Computed values

- hydrogen-terminated 4H-SiC(0001) with a single Si–H bond on every outermost Si atom, F atom (in ClF, which has no bond to the surface; bonded to Cl) of reacted ClF3 (split into ClF (with no bond to the surface) and 2 × F (on Si)), coverage 1.02 × 10¹⁴ cm⁻²: HSE06 ΔSCF on r²SCAN+rVV10 geometries (remark: not checked against measurements; other products may be lower; less sure, as electrons probably drifted into a level that the hole pulls down; a charge-transfer final state, so the main line may lie higher) F 1s chemical shift referenced to gas-phase ClF3, mean of 3 F bonded to Cl -4.03 eV
- InGaZnO4 in a low-density amorphous state at 4.75 g/cm³, O atom (bonded to 2 In and 2 Zn; 3.38 Å from the defect) at an O vacancy (charge +2; the missing O was bonded to 3 In and 1 Ga; nearest metals In at 2.0 Å, In at 2.2 Å, Ga at 2.4 Å, In at 2.8 Å and Zn at 3.6 Å): LAK on r²SCAN geometries (remark: such values missed their lab check; a learned potential made the glass; includes a lasting rearrangement of the glass) ¹⁷O quadrupole coupling C_Q (eQV_zz/h) 3.47 MHz
- Zr(NEtMe)4 adsorbed on bare GaAs(110), coverage 0.55 per nm², intact: r²SCAN+rVV10 slab deformation energy 0.94 eV, ΔE_def of the adsorbate 1.30 eV, adsorbate-surface interaction energy E_int at the adsorbed geometry -4.33 eV, non-local van der Waals contribution to the adsorption energy -1.00 eV
- Re6/Pt(111), lowest-energy flat-lying configuration: r²SCAN+rVV10 (remark: the program warned about an electronic state) shortest Re-Re bond length in the cluster 2.31 angstrom, shortest distance to a surface Pt atom 2.51 angstrom, q_B(cluster) 2.14 e, Hirshfeld net spin population N↑ − N↓ of the cluster 1.2 μ_B, adhesion energy of the cluster to the support, without cluster relaxation energy (positive = attractive) 19.67 eV
- VSi2 (P6_222), interstitial He (He_{i}) diffusion, highest saddle point along the three-dimensional migration path, He adjacent to 1 V and 2 Si: r2SCAN lower local-mode energy ħω_⊥ of helium transverse to the path (frozen host) 75 meV, energy ħω of the higher of the two He modes transverse to the diffusion path (frozen lattice) 122 meV
- amorphous HfO2 on monolayer MoS2, O atom (bonded to 3 Hf at 1.97 to 2.23 Å; 3.8 Å from the defect's centre; 4.2 Å into the amorphous HfO2 from the interface) at an O vacancy with added F (charge +1; 1.0 Å into the amorphous HfO2 from the interface) in a stack: PBEsol ΔSCF on HSE06+D3(BJ) geometries (remark: atoms' shifts narrowly missed their lab check; one small model of the interface) O 1s binding energy shift relative to the average inside the defect-free amorphous HfO2 0.35 eV, O 1s ΔBE (initial-state part, ref. mean BE inside a-HfO2 without the defect) 0.34 eV, core-hole screening part of the oxygen 1s XPS peak shift from the mean position inside the defect-free amorphous HfO2 layer 0.01 eV
- two-layer MoSSe stack with atomic planes S, Mo, Se, Se, Mo, S from bottom to top, in AbA AbA stacking, ε_xx = ε_yy = -2%, atomic planes listed from the bottom, A/B/C for anions and a/b/c for cations: optB86b-vdW (remark: not checked against measurements; sensitive to the choice of valence shells) ΔE relative to AbA BcB stacking 60.78 meV per unit cell, interlayer distance between facing atomic planes 3.804 angstrom
- wurtzite Zn0.67Mg0.33O(0001) capacitor with N-terminated MoN(0001) electrodes under short-circuit boundary conditions, abrupt-interface single-domain slab with 8 cation planes, minority cations forming ordered zigzag chains, film lattice imposed in plane on NiAs-type MoN: RPBE on r²SCAN+rVV10 geometries (remark: the same calculation in r2SCAN+rVV10 missed its lab check; an electrode reconstructed; carriers spilled into the film in r2SCAN+rVV10, so barriers and fields reflect a pinned band edge, not the interface; includes any change in the interface's bonding) switching-induced shift of the electron injection barrier (P away from minus toward the electrode) 0.49 eV